Computed values

MS-B86bl predicts that the point defect Cr_{W} in C4 Si1 Ti2 W1 (P3m1, No. 156) (1-in-4 replacement) (remark: doubtful: it includes the strain energy of another functional's geometry) has a substitution energy of -0.83 eV.

MACE-MPA-0 (machine-learned potential) gives the point defect Se_{S} (site 1 of 2) in Ir1 K1 S2 (R3m, No. 160) (1-in-14 replacement) a substitution energy of 0.27 eV.

HSE06 predicts that the point defect Lu_{Ba} in tetragonal barium tungsten oxide (1-in-4 replacement) (remark: doubtful: it includes the strain energy of another functional's geometry) has a substitution energy of 1.93 eV.

PBEsol predicts that the point defect Br_{S} in Ag3 S2 Sb1 Se2 (C2, No. 5) (1-in-8 replacement) has a substitution energy of -0.38 eV.

r2SCAN+SOC predicts that the point defect Ti_{Zr} in As1 Hf1 Sb1 Zr1 (P63mc, No. 186) (1-in-8 replacement) (remark: doubtful: it includes the strain energy of another functional's geometry) has a substitution energy of 0.72 eV.

MS0 predicts that Ge substituting for Al in InGaAl2P4 (I-42m) (1 in 16) (remark: doubtful: it includes the strain energy of another functional's geometry) has a substitution energy of 2.74 eV.

HSE06 gives Zn substituting for Ag in SrAg2Al3 (P6/mmm) (1 in 12) a substitution energy of 0.13 eV.

AM05 predicts that N substituting for O (site 1 of 2) in Ca2VO3 (Immm) (1 in 24) (remark: doubtful: it includes the strain energy of another functional's geometry) has a substitution energy of 2.91 eV.

HSE06 predicts that the point defect Tl_{Al} (12-fold site) in Al5 Au7 (C2/m, No. 12) (1-in-15 replacement) has a substitution energy of 1.66 eV.

AM05 predicts that Cd substituting for In in La2Pd4InAl (P-3m1) (1 in 4) (remark: doubtful: it includes the strain energy of another functional's geometry) has a substitution energy of 0.27 eV.

TM gives the point defect Se_{N} (site 3 of 4) in C3 Hf5 N4 Zr2 (Cm, No. 8) (1-in-12 replacement) (remark: doubtful: it includes the strain energy of another functional's geometry) a substitution energy of 3.64 eV.

MACE-MPA-0 (machine-learned potential) gives Pb substituting for Al in LuAlO3 (Imma) (1 in 8) a substitution energy of 8.75 eV.

HSE06 predicts that V substituting for Ge in A15 Nb3Ge (Pm-3n) (1 in 8) (remark: doubtful: it includes the strain energy of another functional's geometry) has a substitution energy of 0.85 eV.

r2SCAN predicts that the point defect S_{Cl} (2-fold site) in Cl6 Ir1 K2 Na1 (I4/m, No. 87) (1-in-18 replacement) has a substitution energy of 2.12 eV.

r2SCAN gives the point defect Mg_{Zr} in zirconium monosulfide (P4/nmm, No. 129) (1-in-16 replacement) (remark: doubtful) a substitution energy of 0.61 eV.

r2SCAN gives the point defect Au_{Pd} in Ge3 Pd1 Sr1 (I4mm, No. 107) (1-in-5 replacement) a substitution energy of 0.70 eV.